First-principles data

## ZnGe0.643Si0.357As2 in I-42d, random alloy
r²SCAN results
enthalpy of mixing: 0.9 meV/atom
interaction parameter Ω: 0.016 eV per shared site
ρ_calc: 5.10 g/cm^3
relative volume of mixing ΔV_mix/V_Vegard: 0.0 %

## YxBi1−xVO4 (x = 0.5) in #141, randomly mixed alloy
r²SCAN results
enthalpy of mixing: 3.3 meV/atom
interaction parameter Ω: 0.080 eV per shared site
ρ_calc: 5.29 g/cm^3
relative volume of mixing ΔV_mix/V_Vegard: 0.0 %